Crystal & System & Theory & Remark & Result \\
\hline
aqueous-phase scission of the niobium–oxygen bond in NbO(OH)2-ONbO(OH)2 (a molecular model for Nb2O5) by H3PO4 & 1 M etchant, 3 more waters treated explicitly, bond from the metal to the incoming group forms first & LC-ωPBE-D3(BJ)/SMD//B3LYP-D4 & this method missed its lab check; includes the metal's uptake of water; the metal may hold too few waters; forms with a further bridge, which can be much lower, were left out & Gibbs free energy of the reactant complex relative to the separated reactants at 25 °C 7.3 kJ/mol; Gibbs free energy of the first transition state (Nb-O bond formation) relative to the separated reactants at 25 °C 12.2 kJ/mol; ΔG(INT1) at 25 °C relative to separated reactants (scissile bond intact, incoming non-water ligand coordinated to the metal) -7.6 kJ/mol; G$_{rel}$ of intermediate 2 after coordination of a new non-water ligand to the metal and before bond cleavage (25 °C, reference: separated reactants) -49.8 kJ/mol; Gibbs free energy of TS3 (2 H transfers) relative to the separated reactants at 25 °C -29.9 kJ/mol; Gibbs free energy of the third intermediate (bond intact, new non-water ligand on the metal) relative to the separated reactants at 25 °C -31.1 kJ/mol \\
gas-phase reaction GaMe2(tBu) → GaMe2 + tBu & - & CCSD(T)//PBE0-D3(BJ) & not checked against measurements & bond dissociation enthalpy, ΔH_298 278.1 kJ/mol \\
beta-carborundum & C self-interstitial, 3C polytype, charge +1, spin 1/2, about D2 symmetry, nucleus: C with 4 Si at 1.84 to 1.90 Å, 2.79 Å from the atom with the most spin, mean of 4 alike & DFT-HSE06 & - & A$_{iso}$(¹³C) 20.4 MHz; b(¹³C) (where A∥ = a + 2b) 3.47 MHz; atomic spin population (Voronoi partitioning) 0.034 electrons; s-projected spin magnetization within the atom's PAW sphere 0.003 electrons; local p-channel spin population (PAW-sphere projection) 0.017 electrons \\
vacuum-separated Hf$_{0.5}$Zr$_{0.5}$O$_2$ (011) slab containing 12 cation planes and constructed from the non-centrosymmetric orthorhombic structure (space group Pca2_1) & polar axis c, Hf and Zr in alternate planes, with 1 × (OH⁻ added on the positive face and H⁺ added on the negative face) per 37 Å² cell & one-shot HSE06 on r2SCAN+rVV10 orbitals and geometries & this method missed its lab check; sensitive to the arrangement of H; the k-mesh can miss a band edge & ionisation potential from the bulk valence band maximum at the positively polarised face 8.21 eV; bulk-based ionization potential (IP) of the negative polar face 6.82 eV \\